{"formula": "near-interface V_Ga at the Al2O3/In0.5Ga0.5As(001) interface, As-terminated", "case": "8.4 Å from interface 2 on the In0.5Ga0.5As side, lower As-terminated In0.5Ga0.5As (001) abutting Al2O3, 4×As coordination", "xc": "HSE06 hybrid DFT", "remark": "one site in one model; one charge is only metastable; the defect moves or rebonds away from this site; not converged with the cell's size; this method missed its lab check; includes rebonding", "vertical charge transition level above the In0.5Ga0.5As VBM (charge 0 → +1) [eV]": 0.30, "Franck-Condon relaxation energy in charge state +1 after the vertical transition from 0 [eV]": 0.71, "mass-weighted distortion ΔQ (+1/0) [amu^½ Å]": 36.7}